DFT results

compound, symmetry, system, theory, remark, result
amorphous SiO2 surface bearing 4.1 OH groups per nm², -, "HfI4 adsorbed on a full inhibitor layer of bis(dimethylamino)dimethylsilane (bound by SiMe2(NMe2)2 + H* → SiC4H12N* + C2H7N; 2.1 per nm²), less one molecule per cell,, 1.45 nm² slab cell, gas phase at 10 Pa", transition-state theory on ωB97M-V//r²SCAN+rVV10, not checked against measurements; one patch of a glass that a learned potential made; the reference layer relaxed to a lower form; the slab has a lower form; with estimated vibrations, "log10 of the equilibrium fractional coverage of the molecular (non-dissociated) precursor state at 250 °C, ignoring its reactions -2.4"
gas-phase dissociative electron attachment e⁻ + SnMe2Br → SnMeBr⁻ + CH3, -, -, CCSD(T)//ωB97X-D3(BJ), not checked against measurements, reaction threshold energy from thermochemistry at 0 K 0.06 eV
a-InGaZnO (In:Ga:Zn = 4:1:1), -, "In atom (bonded to 6 O; 2.57 Å from the defect) at interstitial H (charge +1; as a hydroxyl; nearest metals In at 2.5 Å, In at 2.6 Å, In at 2.8 Å, Ga at 3.1 Å and In at 3.1 Å)", r2SCAN meta-GGA, "not checked against measurements; a learned potential made the glass; without the cell's charged background, about 0.2 eV higher per unit of positive charge; with the core hole its sign may differ", In 1s XPS binding energy shift (initial-state approximation) referenced to the mean of all In sites in the defect-free film 0.12 eV; initial-state In 1s core-level binding energy shift relative to the same atom in the defect-free structure 0.38 eV
the reaction CH3NCHO* + O* → CH3NCO* + OH* on Cu(111), -, -, rev-vdW-DF2, -, C-H bond length in the transition state (breaking bond) 1.45 angstrom; H-O separation at the saddle point for the nascent bond 1.18 angstrom; TS imaginary mode frequency with a frozen slab (absolute value) 1375 1/cm; net Bader charge on the adsorbate in the activated complex -1.43 e; ZPE(TS) − ZPE(reactant state) -0.20 eV
"a-SiN:H ([H] = 20 at.%, cell composition Si44N62H26)", -, "reaction Si-N + HBr → Si-Br + H-N of one molecule with one Si-N bond, at one 1.79 Å bond picked for a low transition state, with the attacked Si bonded to 1 H and 3 N, and the leaving N to 1 H and 2 Si at angles of 119° and 126° to the bond", r²SCAN+rVV10, this method missed its lab check on reaction energies; the glass is a bond-switching model; the molecule falls apart with no barrier; the attacked bond doesn't fully break; includes a lasting rearrangement of the glass, energy of the product minus that of the free molecule plus the empty glass -0.74 eV
Ru(CH3C(O)CHC(CH2)O)(acac)2 adsorbed on Ru(10-11), -, acac: acetylacetonate, rev-vdW-DF2, "this method missed its lab check; close to its periodic image, so may depend on the cell's size", "formation energy relative to Ru(s), CH4(g), H2O(g) and H2(g) 11.51 eV"
dissociative electron attachment to gas-phase TeCl yielding Cl⁻ and Te, -, -, CCSD(T)//ωB97X-D3(BJ), not checked against measurements, reaction threshold energy from thermochemistry at 0 K -0.96 eV
a-InGaZnO (In:Ga:Zn = 5:1:3), -, "O atom (neighbours Ga at 1.80 Å (which has 4 O), In at 2.16 Å (5 O), In at 2.18 Å (6 O); 3.27 Å from the defect) at an O vacancy (charge +1; the missing O was bonded to 3 In and 1 Zn; nearest metals Zn at 1.9 Å, In at 2.1 Å, In at 2.2 Å, In at 2.8 Å and Zn at 3.0 Å)", r2SCAN meta-GGA, a learned potential made the glass; it may ionize in a larger cell; this form is never the stable one in HSE06, s-orbital spin population in the atom's PAW sphere 0.007 electrons; atomic p spin population (PAW sphere) 0.035 electrons
"Si(100)-(2×1), with one H on each dimer atom", -, "SnCl4 adsorbed, 1.18 nm² cell", r²SCAN+rVV10, -, "supercell dipole moment change due to adsorption, positive when the positive end points to the vacuum -0.06 e Å; ZPE correction to the adsorption energy 0.01 eV; adsorption entropy from harmonic vibrational frequencies at 250 °C and 1 bar -154 J/(mol K)"
wurtzite-structure ZnO with 50% of its cation sites occupied by Mg, -, "(0001) film, εxx = εyy = +2%, single SQS cell (Zn24Mg24O48)", DFT-LDA, not checked against measurements, piezoelectrically stiffened longitudinal sound velocity along the c axis 6.50 km/s
amorphous Al2O3 on amorphous SiO2, -, O atom (bonded to 4 Al at 1.75 to 2.28 Å; 2.1 Å from the defect's centre; 5.5 Å into the amorphous Al2O3 from the interface) at an O vacancy (charge +2; 4.4 Å into the amorphous Al2O3 from the interface) in a stack, HSE06 hybrid DFT, one small model of the interface; includes a wider rearrangement of the stack, ground-state O partial charge from intrinsic atomic orbitals -0.88 e
SiBr2CH3* → SiBrCH3* + Br* on the Si-terminated TaSi2(10-12) surface, -, -, RPBE//rev-vdW-DF2, not checked against measurements, ΔEr (each adsorbed species calculated separately) -0.40 eV
aqueous cleavage of the B-O bond of [B(OH)3-OSiH3]⁻ (a cluster model of borosilicate glass) by F⁻, -, "dissociative reaction path, 1 M etchant, 3 added explicit waters", PBE0-D3(BJ)/SMD//B3LYP-D4, this method missed its lab check; continuum solvation is poor at so high a charge, "ΔGRC relative to isolated reactants (T = 25 °C) 29.5 kJ mol⁻¹; Gibbs energy of the first transition state relative to the separated reactants (B-O breaks, 25 °C) 58.0 kJ/mol; free energy of the bond-cleaved intermediate (no replacement group bound) with respect to the isolated reactants at 25 °C 20.4 kJ mol⁻¹; G(TS2) − ΣG(isolated reactants) for the B–F bond-forming step at 25 °C 57.9 kJ mol⁻¹; Gibbs free energy of the product complex relative to the separated reactants at 25 °C 32.0 kJ mol⁻¹"
MoN, Pnma, "Ag migration by the vacancy mechanism, on Mo's site, paired with a vacancy of Mo, axes b < c < a, rich limits set by the pure elements or spontaneous vacancies, ignoring other compounds", RPBE on r²SCAN geometries, "the same calculation in r2SCAN missed its lab check; the perfect host can distort, which makes this less sure; a structure wasn't relaxed in its final electronic state; diffusion in real samples may be far faster", "activation energy of diffusion with equilibrium vacancies, Mo-rich 2.83 eV; activation energy of diffusion with equilibrium vacancies, N-rich 2.39 eV"
Si–Si bond scission by aqueous OH⁻ in Si(GeH3)(SiH3)(OH)-SiH3 (SiGe cluster model), -, "3 additional explicit water molecules, 1 M etchant, associative mechanism", r²SCAN-D4/SMD//B3LYP-D4, this method missed its lab check, Gibbs free energy of the product complex relative to the separated reactants at 25 °C -92.9 kJ mol⁻¹
amorphous In-Ga-Zn oxide (In:Ga:Zn = 2:1:2), -, "Zn atom (bonded to 4 O; 3.47 Å from the defect) at interstitial H (charge -1; as H on metal; nearest metals Zn at 1.6 Å, Zn at 1.7 Å, Ga at 2.8 Å, Zn at 3.3 Å and Ga at 3.3 Å)", LAK on r²SCAN geometries, such values missed their lab check; a learned potential made the glass; usually not the lowest form at this charge, ⁶⁷Zn quadrupole coupling constant (C_Q) 22.4 MHz